Computed values

Within AM05, Ba3SnS4 (Pmm2, #25) is found to have a lowest optical phonon at the zone centre (negative if imaginary) of 41.88 cm⁻¹.

B2 CoAl (sheared by +1.2% between the [110] and [001] axes) was studied in PBEsol, where its lowest optical phonon at the zone centre (negative if imaginary) equals 331.5 cm⁻¹.

BaSiF6 (R-3m, #166) (+3% [0001] uniaxial strain, lateral dimensions fixed) was studied in PBEsol, where its lowest optical phonon at the zone centre (negative if imaginary) equals 32.63 cm⁻¹.

Within r2SCAN, Sc2InAlN4 (P3m1) is found to have a lowest optical phonon at the zone centre (negative if imaginary) of 86.49 cm⁻¹, a mean electronic relative permittivity of 5.847, a long-wavelength refractive index (mean over directions) of 2.418 and a birefringence (extraordinary less ordinary index) of 0.052.

Within HSE06, RbCaSbCl6 (P312, #149) is found to have a lowest optical phonon at the zone centre (negative if imaginary) of 34.92 cm⁻¹.

Within HSE06, LaBiAl2O6 (R3, #146) is found to have a lowest optical phonon at the zone centre (negative if imaginary) of 77.46 cm⁻¹.

Ge3Sn3S2Se4 (P-3m1) was studied in PBEsol, where its lowest optical phonon at the zone centre (negative if imaginary) equals -92.75 cm⁻¹.

Ca2CuO3 (Immm, #71) (uniaxial strain ∥ [001]: +0.5%) was studied in PBEsol, where its lowest optical phonon at the zone centre (negative if imaginary) equals 162.1 cm⁻¹.